beta-selenium dioxide, chromium substituting for selenium (site 2 of 2), 1 out of 8; r2SCAN; net magnetic moment of the simulation cell (spin only) 2 Bohr magnetons; largest on-site spin moment 1.546 Bohr magnetons